| formula | space group | system | theory | remark | result |
|---|---|---|---|---|---|
| MgRuIrSn | F-43m | Sb substituting for Sn, 12.5% Sb | DFT-r2SCAN | - | electronic DOS in a window of about ±0.4 eV centered on the Fermi energy 0.325 states/eV per atom |
| Ca4 Ni1 | R$\bar{3}$m | - | DFT-r2SCAN | - | electronic DOS in a window of about ±0.4 eV centered on the Fermi energy 0.689 states/eV per atom |
| Ir1 Rh2 Ta3 | P4/mmm | - | r2SCAN+SOC | - | electronic DOS in a window of about ±0.4 eV centered on the Fermi energy 0.746 states/eV per atom |
| C6 Hf4 Nb1 Ti1 | P3m1 | neutral carbon self-interstitial (C$_{\mathrm{i}}$), 48 atoms per supercell | AM05 | - | electronic DOS in a window of about ±0.4 eV centered on the Fermi energy 0.221 states/eV per atom |
| Al1 C2 Hf1 Nb2 | P6$_3$/mmc | chromium at the niobium position (CrNb), doped with 25% chromium | DFT-r2SCAN | - | electronic DOS in a window of about ±0.4 eV centered on the Fermi energy 0.300 states/eV per atom; spin polarization near E$_F$ 20.53 %; net spin magnetic moment per cell 2.546 Bohr magnetons; maximum local spin moment 2.304 Bohr magnetons |
| β-diniobium carbide | - | titanium at the niobium position (TiNb), substituted fraction x = 1/18 | DFT-PBEsol | - | electronic DOS in a window of about ±0.4 eV centered on the Fermi energy 0.531 states/eV per atom |
| C3 Mo4 Si1 | Pmm2 | neutral nitrogen interstitial defect (N$_{\mathrm{i}}$), 32 atoms per supercell | DFT-HSE06 | - | electronic DOS in a window of about ±0.4 eV centered on the Fermi energy 0.237 states/eV per atom |
| Cr1 Rh2 Se4 | P$\bar{1}$ | manganese at the rhodium position (MnRh), substituted fraction x = 1/8 | r2SCAN+rVV10 | - | electronic DOS in a window of about ±0.4 eV centered on the Fermi energy 0.336 states/eV per atom; spin polarization near E$_F$ 2.63 %; net spin magnetic moment per cell 4.678 Bohr magnetons; maximum local spin moment 4.217 Bohr magnetons |
| Mn1 Nb2 S6 | - | neutral sulfur vacancy (VS) (site 1 of 3) in a sheet, 27 atoms per supercell | DFT-PBEsol | not the ground state | electronic DOS in a window of about ±0.4 eV centered on the Fermi energy 0.346 states/eV per atom; spin polarization near E$_F$ -10.47 %; net spin magnetic moment per cell 8.591 Bohr magnetons; maximum local spin moment 2.924 Bohr magnetons |
| Cr4 Ga1 Nb1 | F$\bar{4}$3m | neutral chromium-on-gallium antisite (CrGa), 24 atoms per supercell | BLYP+SOC | - | electronic DOS in a window of about ±0.4 eV centered on the Fermi energy 0.828 states/eV per atom; net spin magnetic moment per cell 1.571 Bohr magnetons; maximum local spin moment 1.697 Bohr magnetons; max. abs. orbital moment on a single atom 0.051 Bohr magnetons |
| Al2 C2 Ta1 Ti3 | P3m1 | silver at the titanium position (AgTi) (site 2 of 3), substituted fraction x = 1/12 | SOGGA | - | electronic DOS in a window of about ±0.4 eV centered on the Fermi energy 0.500 states/eV per atom |
| ordered TaAs$_{1.5}$P$_{0.5}$ | C2/m | - | DFT-PBEsol | - | electronic DOS in a window of about ±0.4 eV centered on the Fermi energy 0.140 states/eV per atom |
| As2 Nb5 Si1 | C2/c | neutral hydrogen interstitial defect (H$_{\mathrm{i}}$), 32 atoms per supercell | DFT-PBEsol | doubtful: it relaxed to a cell whose proportions differ from the given one's by over 8% | electronic DOS in a window of about ±0.4 eV centered on the Fermi energy 0.531 states/eV per atom |
| MgPt3 | I4/mmm | neutral Pt-on-Mg antisite, 32-atom cell | DFT-HSE06 | - | electronic DOS in a window of about ±0.4 eV centered on the Fermi energy 0.556 states/eV per atom |
| ScTiCu4Al2 | Fddd | - | r2SCAN+D3(BJ)+SOC | - | electronic DOS in a window of about ±0.4 eV centered on the Fermi energy 0.310 states/eV per atom |
| BaCaCu2Si2 | P-3m1 | - | DFT-HSE06 | doubtful | electronic DOS in a window of about ±0.4 eV centered on the Fermi energy 0.389 states/eV per atom |
| Au2 Ba1 In1 | R$\bar{3}$m | lanthanum at the barium position (LaBa), substituted fraction x = 1/8 | r2SCAN+D4 | - | electronic DOS in a window of about ±0.4 eV centered on the Fermi energy 0.561 states/eV per atom |
| ordered Ni$_3$Si$_{0.5}$Ge$_{0.5}$ | Fm$\bar{3}$m | - | TM | - | electronic DOS in a window of about ±0.4 eV centered on the Fermi energy 0.642 states/eV per atom; mixing enthalpy with respect to Pm$\bar{3}$m Ni$_3$Si and Pm$\bar{3}$m Ni$_3$Ge 5.651 meV per atom |
| Cu3 Mo3 Pt2 | P$\bar{4}$m2 | - | DFT-PBEsol | - | electronic DOS in a window of about ±0.4 eV centered on the Fermi energy 0.661 states/eV per atom |
| Al1 Ir1 Lu1 | P$\bar{6}$2m | - | OFR2 | - | electronic DOS in a window of about ±0.4 eV centered on the Fermi energy 0.598 states/eV per atom |
| Ge4 Si5 Sn3 | Cm | - | DFT-HSE06 | - | electronic DOS in a window of about ±0.4 eV centered on the Fermi energy 0.038 states/eV per atom |
| Pd6 Sb1 V1 | P4/mmm | - | DFT-r2SCAN | - | electronic DOS in a window of about ±0.4 eV centered on the Fermi energy 0.669 states/eV per atom; spin polarization near E$_F$ 44.03 %; maximum local spin moment 1.904 Bohr magnetons |
| Ir1 Ru5 Ti6 | Immm | hafnium at the titanium position (HfTi) (next to 2 Ir and 6 Ru), substituted fraction x = 1/12 | DFT (LDA) | - | electronic DOS in a window of about ±0.4 eV centered on the Fermi energy 0.560 states/eV per atom |
| 2H-niobium disulfide | - | gold at the niobium position (AuNb), substituted fraction x = 1/8 | HSE06+D3(BJ) | - | electronic DOS in a window of about ±0.4 eV centered on the Fermi energy 0.287 states/eV per atom |